Computed values

CdIn [R-3m] was studied in r2SCAN+rVV10, where its magnetization M equals 0.00 μ_B/atom.
Within r²SCAN, NaBa$_{3}$Hf$_{2}$Nb$_{2}$O$_{12}$ [P-4m2, no. 115] is found to have a magnetization M of 0.00 μ_B/atom.
Lu$_{3}$SiSe$_{2}$ [P-3m1, no. 164] was studied in r²SCAN, where its magnetization M equals 0.00 μ_B/atom.
Within rev-vdW-DF2, ErTeI [Pmmn, no. 59] (remark: 4f moments left out) is found to have a magnetization M of 0.00 μ_B/atom.
Within r²SCAN, Au$_{2}$In$_{4}$Bi [R-3m, no. 166] is found to have a magnetization M of 0.00 μ_B/atom.
LiGa$_{2}$ [Cmmm, no. 65] was studied in r²SCAN, where its magnetization M equals 0.00 μ_B/atom.
Within r2SCAN+rVV10, Mg4InGa3Sb4Se4 [P3m1] is found to have a magnetization M of 0.00 μ_B/atom.
Within r²SCAN, Fe$_{4}$CoNi$_{5}$ [P4/m, no. 83] is found to have a magnetization M of 1.68 μ_B/atom.
Within HSE06, CsInWO4BrCl [C2/m] is found to have a magnetization M of 0.00 μ_B/atom.
Within r2SCAN+U, calcite-type chromium borate (remark: the magnetic order is undecided) is found to have a magnetization M of 0.60 μ_B/atom.
V$_{6}$GeAs [Pm-3, no. 200] was studied in r²SCAN, where its magnetization M equals 0.00 μ_B/atom.
Within r2SCAN+rVV10, BiTe$_{2}$ [C2/m, no. 12] is found to have a magnetization M of 0.00 μ_B/atom.
NaLiB2C2 [P-3m1] was studied in r²SCAN, where its magnetization M equals 0.00 μ_B/atom.
BaCe$_{2}$O$_{2}$Te$_{2}$ [I4/mmm, no. 139] was studied in r²SCAN (remark: the magnetic order is undecided), where its magnetization M equals 0.29 μ_B/atom.
Within r2SCAN+rVV10, Nb$_{7}$HTe$_{2}$ [Imm2, no. 44] is found to have a magnetization M of 0.00 μ_B/atom.
SrCr$_{2}$VO$_{6}$ [Cmc2$_{1}$, no. 36] was studied in r2SCAN+U, where its magnetization M equals 0.00 μ_B/atom.
TiMo$_{2}$Ga [P4$_{2}$/mmc, no. 131] was studied in r²SCAN (remark: the magnetic order is undecided), where its magnetization M equals 0.00 μ_B/atom.
In$_{6}$MoO$_{12}$ [R-3, no. 148] was studied in r²SCAN, where its magnetization M equals 0.00 μ_B/atom.
Within HSE06+D3, tantalum carbosulfide [P3m1, no. 156] is found to have a magnetization M of 0.00 μ_B/atom.
Within r²SCAN, rhombohedral double perovskite Ba$_{2}$BiTaO$_{6}$ is found to have a magnetization M of 0.00 μ_B/atom.
BiCdSiS$_{4}$ [P4/nnc, no. 126] was studied in r²SCAN, where its magnetization M equals 0.00 μ_B/atom.
Within r²SCAN, YNb$_{3}$O$_{6}$ [R32, no. 155] is found to have a magnetization M of 0.00 μ_B/atom.
B1 scandium nitride was studied in HSE06, where its magnetization M equals 0.00 μ_B/atom.
Within HSE06, Ti$_{3}$Sn$_{2}$O$_{10}$ [Cmm2, no. 35] is found to have a magnetization M of 0.00 μ_B/atom.
Y$_{5}$N$_{3}$F$_{4}$ [R-3m, no. 166] was studied in r2SCAN+D4, where its magnetization M equals 0.00 μ_B/atom.
pyrite-type CdS$_{2}$ was studied in r2SCAN+rVV10, where its magnetization M equals 0.00 μ_B/atom.
Within r2SCAN+rVV10, LiTaO2 [R-3m] is found to have a magnetization M of 0.00 μ_B/atom.
1T-zirconium disulfide was studied in r2SCAN+rVV10, where its magnetization M equals 0.00 μ_B/atom.
Within r²SCAN, Gd$_{3}$Si$_{2}$B$_{2}$ [Immm, no. 71] (remark: the magnetic order is undecided) is found to have a magnetization M of 3.26 μ_B/atom.
Within r2SCAN+U, FePdO$_{2}$ [R-3m, no. 166] is found to have a magnetization M of 0.00 μ_B/atom.
GeSi8As7 [P2/m] was studied in r2SCAN0, where its magnetization M equals 0.00 μ_B/atom.
Within r²SCAN, Fe$_{2}$Al$_{3}$Ti$_{5}$N$_{10}$ [P3m1, no. 156] is found to have a magnetization M of 0.00 μ_B/atom.